DFT results

Crystal; Space group; Method; Heat of formation [eV atom⁻¹]; measured
Ag2 Al1 Ga1 O4; #166; r2SCAN meta-GGA; -1.68; -
CaCu4O3; Pc; r2SCAN meta-GGA; -1.15; -
Be3P2; Ia-3; r²SCANh; -0.31; -
Co1 Ge2 Mn2; #62; r2SCAN meta-GGA; -0.17; -
Be2TeSe; I-42d; r2SCAN meta-GGA; -0.67; -
In3WO6; Amm2; r2SCAN meta-GGA; -1.84; -
K3 Rh2; #2; r2SCAN meta-GGA; 0.09; -
nickel disulphide; #58; r²SCAN+rVV10; -0.45; NiS2 (Pa-3): formation enthalpy -34 kcal/mol (298 K)